## tetragonal AgGa3As2Se2 [P-4m2]
r2SCAN+rVV10 results
cell volume per atom: 24 Å³ per atom

## Y2Sc3Rh2 [C2/m]
r2SCAN results
cell volume per atom: 23 Å³ per atom